DFT results

We ran DFT (PBEsol) on As4HgIn4Te (R3m) and found that its volume per atom is 29.4 Å³/atom.